[optB88-vdW//rev-vdW-DF2] CF2 on the (110) surface of tungsten (remark: the same calculation in rev-vdW-DF2 missed its lab check; some starts fell apart, so it may be short-lived): formation energy (gas-phase references: HF, CH4, H2) = 2.08 eV
[optB88-vdW//rev-vdW-DF2] CH2CHCH on the (211) surface of iridium (remark: the same calculation in rev-vdW-DF2 missed its lab check): ΔE_form (ref. CH4(g) and H2(g)) = 1.52 eV